r2SCAN meta-GGA gives monoclinic K2O3Zn2 (C2/m, monoclinic) a nearest-neighbour bond length d(Zn–O) of 1.89 Å and a nearest-neighbour bond length d(K–O) of 2.63 Å.
r2SCAN+U+rVV10 predicts that trigonal Br6CsNiRu (P312, trigonal) has a nearest-neighbour bond length d(Ru–Br) of 2.51 Å, a nearest-neighbour bond length d(Ni–Br) of 2.55 Å and a nearest-neighbour bond length d(Cs–Br) of 3.55 Å.
r2SCAN meta-GGA predicts that tetragonal CaIn3Pd4 (P4/mmm, tetragonal) has a nearest-neighbour bond length d(Pd–In) of 2.80 Å and a nearest-neighbour bond length d(Ca–Pd) of 2.95 Å.
r2SCAN meta-GGA predicts that monoclinic Ga2MgSr8 (C2/m, monoclinic) has a nearest-neighbour bond length d(Sr–Ga) of 3.32 Å and a nearest-neighbour bond length d(Sr–Mg) of 3.71 Å.
r2SCAN meta-GGA gives tetragonal AuBa2Ga4Pt3 (P-4m2, tetragonal) a nearest-neighbour bond length d(Pt–Ga) of 2.60 Å, a nearest-neighbour bond length d(Au–Ga) of 2.61 Å and a nearest-neighbour bond length d(Ba–Pt) of 3.43 Å.
r2SCAN meta-GGA predicts that Ca3Ni7Ga2 (R-3m) has a nearest-neighbour bond length d(Ni–Ga) of 2.40 Å, a Ni–Ni nearest-neighbor distance of 2.48 Å, a nearest-neighbour bond length d(Ca–Ni) of 2.94 Å and a nearest-neighbour bond length d(Ca–Ga) of 2.98 Å.
r2SCAN+rVV10 predicts that tetragonal Br6SnTl2 (I4/m, tetragonal) has a nearest-neighbour bond length d(Sn–Br) of 2.61 Å and a nearest-neighbour bond length d(Tl–Br) of 3.43 Å.
r2SCAN+rVV10 gives RbCdSb (P4/nmm) a nearest-neighbour bond length d(Cd–Sb) of 2.97 Å and a nearest-neighbour bond length d(Rb–Sb) of 3.66 Å.
r2SCAN meta-GGA gives tetragonal Si3Y5 (I4/mcm, tetragonal) a Si–Si nearest-neighbor distance of 2.67 Å and a nearest-neighbour bond length d(Y–Si) of 2.93 Å.
r2SCAN+rVV10 predicts that cubic Cs2AgCmI6 (Fm-3m, cubic) has a nearest-neighbour bond length d(Ag–I) of 2.98 Å, a shortest Cm–I bond length of 3.05 Å and a nearest-neighbour bond length d(Cs–I) of 4.26 Å.
r2SCAN+rVV10 gives monoclinic Bi2CeCs2Se6 (C2/m, monoclinic) a nearest-neighbour bond length d(Ce–Se) of 2.87 Å, a nearest-neighbour bond length d(Bi–Se) of 2.94 Å and a nearest-neighbour bond length d(Cs–Se) of 3.59 Å.
r2SCAN meta-GGA predicts that monoclinic Ag2Cr3NbS8 (C2, monoclinic) has a nearest-neighbour bond length d(Nb–S) of 2.37 Å, a nearest-neighbour bond length d(Cr–S) of 2.40 Å and a nearest-neighbour bond length d(Ag–S) of 2.44 Å.
r2SCAN meta-GGA predicts that tetragonal As5Cu4Zr2 (I4/mmm, tetragonal) has a nearest-neighbour bond length d(Cu–As) of 2.45 Å, an As–As nearest-neighbor distance of 2.69 Å and a nearest-neighbour bond length d(Zr–As) of 2.83 Å.
r2SCAN+rVV10 gives orthorhombic P4Sr3Ta (Pnma, orthorhombic) a nearest-neighbour bond length d(Ta–P) of 2.32 Å and a nearest-neighbour bond length d(Sr–P) of 3.00 Å.
r2SCAN meta-GGA gives tetragonal CoHf3Ru2 (P4/mmm, tetragonal) a nearest-neighbour bond length d(Hf–Co) of 2.76 Å and a nearest-neighbour bond length d(Hf–Ru) of 2.79 Å.
r2SCAN meta-GGA gives tetragonal HfPt5Zn2 (I4/mmm, tetragonal) a nearest-neighbour bond length d(Pt–Zn) of 2.63 Å, a nearest-neighbour bond length d(Hf–Pt) of 2.84 Å and a Pt–Pt nearest-neighbor distance of 2.84 Å.
r2SCAN meta-GGA predicts that cubic Co5MnSe8 (F-43m, cubic) has a nearest-neighbour bond length d(Co–Se) of 2.38 Å and a nearest-neighbour bond length d(Mn–Se) of 2.44 Å.
r2SCAN meta-GGA predicts that tetragonal CaCs2Nb2O7 (I4/mmm, tetragonal) has a nearest-neighbour bond length d(Nb–O) of 1.85 Å, a nearest-neighbour bond length d(Ca–O) of 2.71 Å and a nearest-neighbour bond length d(Cs–O) of 2.91 Å.
r2SCAN meta-GGA gives tetragonal AuRh3Y4 (P4/mmm, tetragonal) a nearest-neighbour bond length d(Y–Rh) of 2.97 Å and a nearest-neighbour bond length d(Y–Au) of 3.02 Å.
r2SCAN meta-GGA gives monoclinic Al14Sr13 (C2/m, monoclinic) an Al–Al nearest-neighbor distance of 2.69 Å and a nearest-neighbour bond length d(Sr–Al) of 3.31 Å.
r2SCAN+U predicts that orthorhombic AlF6MnTl (Imma, orthorhombic) has a nearest-neighbour bond length d(Al–F) of 1.79 Å, a nearest-neighbour bond length d(Mn–F) of 2.09 Å and a nearest-neighbour bond length d(Tl–F) of 2.72 Å.
r2SCAN meta-GGA predicts that Ti4GaP (P4/mcc) has a Ga–Ga nearest-neighbor distance of 2.49 Å, a P–P nearest-neighbor distance of 2.49 Å and a nearest-neighbour bond length d(Ti–P) of 2.57 Å.
r2SCAN+rVV10 gives monoclinic GeLa4S2Sb (P2/m, monoclinic) a nearest-neighbour bond length d(La–S) of 3.00 Å, a nearest-neighbour bond length d(La–Ge) of 3.06 Å and a nearest-neighbour bond length d(La–Sb) of 3.15 Å.
r2SCAN meta-GGA gives cubic AgCa2Zn6 (Fm-3m, cubic) a nearest-neighbour bond length d(Ag–Zn) of 2.58 Å and a nearest-neighbour bond length d(Ca–Zn) of 3.17 Å.
r2SCAN+rVV10 predicts that triclinic C14H12N2O5 (P-1, triclinic) has a nearest-neighbour bond length d(H–O) of 1.01 Å, a nearest-neighbour bond length d(H–N) of 1.06 Å, a nearest-neighbour bond length d(C–H) of 1.08 Å, a nearest-neighbour bond length d(C–O) of 1.24 Å, a nearest-neighbour bond length d(C–N) of 1.29 Å and a C–C nearest-neighbor distance of 1.34 Å.
r2SCAN meta-GGA predicts that monoclinic AgO8PtS2 (C2/m, monoclinic) has a nearest-neighbour bond length d(S–O) of 1.44 Å, a nearest-neighbour bond length d(Pt–O) of 2.04 Å and a nearest-neighbour bond length d(Ag–O) of 2.46 Å.
r2SCAN meta-GGA predicts that monoclinic ZnSeO4·H2O (C2/c, monoclinic) has a nearest-neighbour bond length d(H–O) of 0.99 Å, a nearest-neighbour bond length d(Se–O) of 1.64 Å and a nearest-neighbour bond length d(Zn–O) of 2.04 Å.
r2SCAN+rVV10 gives triclinic Br15La10Re2 (P-1, triclinic) a nearest-neighbour bond length d(La–Re) of 2.53 Å and a nearest-neighbour bond length d(La–Br) of 2.98 Å.
r2SCAN+rVV10 gives monoclinic Cs2HgSe4Zn2 (C2/m, monoclinic) a nearest-neighbour bond length d(Zn–Se) of 2.44 Å, a nearest-neighbour bond length d(Hg–Se) of 2.78 Å and a nearest-neighbour bond length d(Cs–Se) of 3.62 Å.
r2SCAN+rVV10 gives NaLiTl2Te2 (Ibam) a nearest-neighbour bond length d(Li–Te) of 2.87 Å, a nearest-neighbour bond length d(Na–Te) of 3.08 Å and a nearest-neighbour bond length d(Tl–Te) of 3.23 Å.
r2SCAN meta-GGA gives Ba2PdPt3Al4 (P-4m2) a nearest-neighbour bond length d(Pd–Al) of 2.54 Å, a nearest-neighbour bond length d(Pt–Al) of 2.54 Å and a nearest-neighbour bond length d(Ba–Pd) of 3.40 Å.
r2SCAN meta-GGA predicts that orthorhombic Ba3CaCuO17Si6 (Ama2, orthorhombic) has a nearest-neighbour bond length d(Si–O) of 1.57 Å, a nearest-neighbour bond length d(Cu–O) of 1.93 Å, a nearest-neighbour bond length d(Ca–O) of 2.39 Å and a nearest-neighbour bond length d(Ba–O) of 2.62 Å.